Simulation summary

a free-standing (001) film of 8 cation layers cut from antipolar orthorhombic (Pbca) Hf0.5Zr0.5O2, indexed on a 10.0 × 5.2 × 5.1 Å cell, Hf and Zr in alternate planes, bare by r²SCAN+rVV10 (remark: not checked against measurements) -> surface formation energy (mean of both faces) 2.13 J m⁻², ΔE vs. bulk monoclinic (P21/c) 458.8 meV per cation, polymorph energy of the bulk from which the slab was cut, measured from the monoclinic (P21/c) bulk 22.0 meV per cation, magnitude of the vacuum-level step across the film 0.00 eV
CoSi2 (cobalt disilicide), (111) surface plane, cubic fluorite, unreconstructed (1×1) terrace with a complete Si-Co-Si sandwich outermost by r²SCAN+rVV10 on rescaled PBEsol geometries (remark: not checked against measurements) -> surface formation energy 1.96 J m⁻²
freestanding (111)-oriented nonpolar Pbcn HfO2 thin film with a thickness of 5 cation layers, indexing cell 4.9 × 5.7 × 5.2 Å, biaxial strain: +3%, adsorbates: none by one-shot HSE06 on r²SCAN+rVV10 orbitals and geometries (remark: not checked against measurements) -> surface formation energy (mean of both faces, relative to the equally strained crystal) 1.33 J m⁻², ΔE vs. unstrained bulk m-phase (P21/c) 553.9 meV per cation, energy of the corresponding bulk at the same strain with respect to unstrained monoclinic (P21/c) bulk 130.5 meV per cation
isolated slab with 4 metal-atom layers built from bulk antipolar Pbca ZrO2 in the (100) orientation, orientation given in the axes of a 10.1 × 5.3 × 5.1 Å cell, both faces clean by LDA on r²SCAN+rVV10 geometries (remark: not checked against measurements) -> surface formation energy (mean of both faces) 1.94 J m⁻², ΔE vs. bulk monoclinic (P21/c) 837.3 meV per cation, polymorph energy of the bulk from which the slab was cut, measured from the monoclinic (P21/c) bulk 26.4 meV per cation, magnitude of the vacuum-level step across the film 0.00 eV
NiSi [Pnma], (111) surface, outer planes as cut: Ni/Si/Ni/Ni at depths of 0.0/0.2/1.0/1.2 Å, axes: 5.2 × 3.4 × 5.6 Å by optB88-vdW//rev-vdW-DF2 (remark: not checked against measurements; the surface reconstructs far from this termination) -> surface formation energy (at mid-range chemical potentials) 2.36 J m⁻²
PtSi (platinum monosilicide) [Pnma], (101) surface plane, outer planes as cut: Si/Si/Si/Si at depths of 0.0/0.7/1.5/2.2 Å, axes: 5.7 × 3.6 × 6.0 Å by r²SCAN+rVV10//rev-vdW-DF2 (remark: not checked against measurements) -> surface formation energy (at mid-range chemical potentials) 2.40 J m⁻²
NbAl3 (niobium trialuminide) [I4/mmm], (110) surface plane, outer planes as cut: Al2/AlNb/Al2/AlNb at depths of 0.0/1.4/2.7/4.1 Å, axes: 3.8 × 3.8 × 8.6 Å by RPBE//rev-vdW-DF2 (remark: not checked against measurements) -> surface formation energy (at mid-range chemical potentials) 1.27 J m⁻²
VSi2 (vanadium disilicide) [P6222], (10-10) surface plane, outer planes as cut: Si2/Si/V2/Si at depths of 0.0/0.6/1.3/2.0 Å by r²SCAN+rVV10//rev-vdW-DF2 (remark: not checked against measurements) -> surface formation energy (at mid-range chemical potentials) 2.37 J m⁻²
free-standing (100) film of 6 cation layers cut from body-centred tetragonal (P42/mnm) GaN, indexed using lattice parameters 5.5, 5.5 and 3.2 Å, 2×1 simulation cell, 2 HF per 35 Å² added to each of the two surfaces by one-shot HSE06 on r²SCAN+rVV10 orbitals and geometries (remark: not checked against measurements) -> surface formation energy (mean of both faces, relative to the crystal and free HF at 0 K) -0.70 J m⁻², energy with respect to bulk wurtzite (P63mc) and gas-phase HF at 0 K -22.4 meV per cation, energy of the crystal that it was cut from relative to the bulk wurtzite (P63mc) phase 104.0 meV per cation, adsorption energy per HF relative to the bare film (negative if favorable) -2.066 eV
Ir [Fm-3m], (335) surface, unreconstructed, vicinal to (111) by r²SCAN+rVV10 on rescaled PBEsol geometries (remark: not checked against measurements) -> surface formation energy 3.27 J m⁻²
IrSi (iridium monosilicide) [Pnma], (111) surface plane, outer planes as cut: Ir/Si/Ir/Si2 at depths of 0.0/0.8/1.1/1.2 Å, axes: 5.6 × 3.3 × 6.3 Å by optB88-vdW//rev-vdW-DF2 (remark: not checked against measurements) -> surface formation energy 1.99 J m⁻²
HfSi (hafnium monosilicide) [Pnma], (111) surface plane, outer planes as cut: Hf/Si/Hf/Si at depths of 0.0/0.3/0.4/1.1 Å, axes: 6.9 × 3.8 × 5.2 Å by optB88-vdW//rev-vdW-DF2 (remark: not checked against measurements) -> surface formation energy 2.30 J m⁻²
ScSi (scandium monosilicide) [Cmcm], (111) surface plane, outer planes as cut: Sc/Sc/Si/Si at depths of 0.0/0.6/0.7/2.5 Å, axes: 4.0 × 9.9 × 3.7 Å by optB88-vdW//rev-vdW-DF2 (remark: not checked against measurements) -> surface formation energy (at mid-range chemical potentials) 2.17 J m⁻²
free-standing θ-Al2O3(010) slab (C2/m) with 5 cation layers, orientation given in the axes of a 11.8 × 2.9 × 5.6 Å cell, both faces clean by LDA on r²SCAN+rVV10 geometries (remark: not checked against measurements; it may have no barrier to the lower form; only metastable) -> surface formation energy (mean of both faces) 2.38 J m⁻², energy relative to the bulk α (corundum, R-3c) phase 1078.8 meV per cation, magnitude of the vacuum-level step across the film 0.88 eV
Al3Ta (tantalum trialuminide) [I4/mmm], (103) surface plane, outer planes as cut: Al/Al/Ta/Al at depths of 0.0/0.6/1.1/1.7 Å, axes: 3.8 × 3.8 × 8.6 Å by rev-vdW-DF2 (remark: not checked against measurements) -> surface formation energy (at mid-range chemical potentials) 2.10 J m⁻², surface formation energy (Al-poor limit) 2.15 J m⁻², surface formation energy (Al-rich limit) 2.04 J m⁻²
a free-standing (010) film of 5 cation layers cut from β (C2/m) Ga2O3, indexed on a 12.2 × 3.0 × 5.8 Å cell, bare by LDA on r²SCAN+rVV10 geometries (remark: not checked against measurements; it may have no barrier to the lower form; only metastable) -> surface formation energy (mean of both faces) 1.82 J m⁻², energy relative to the bulk β (C2/m) phase 784.6 meV per cation, magnitude of the vacuum-level step across the film 0.73 eV
free-standing rutile (P42/mnm) SnO2(101) slab with 6 cation layers, each surface carrying 3 added HF per 27 Å² by PBEsol on r²SCAN+rVV10 geometries (remark: not checked against measurements) -> surface formation energy (mean of both faces, relative to the crystal and free HF at 0 K) -0.98 J m⁻², relative energy (bulk P42/mnm rutile plus free HF at 0 K taken as zero) -278.4 meV per cation, adsorption energy per HF relative to the bare film (negative if favorable) -1.437 eV